amorphous GeSe<sub>2</sub> network, reaction Se-Se + HBr → Se-Br + H-Se of one molecule with one Se-Se bond, at one 2.36 Å bond picked as typical, with the attacked Se bonded to 1 Ge and 1 Se, and the leaving Se to 1 Se and 1 Ge at an angle of 101° to the bond, with the molecule beside it, before it reacts by r²SCAN+rVV10 (remark: a learned potential made the glass) => Bader charge of the attacked Se -0.22 e, Bader charge of the leaving Se -0.24 e, Bader charge of the molecule's Br -0.18 e, Bader charge of the transferred H 0.17 e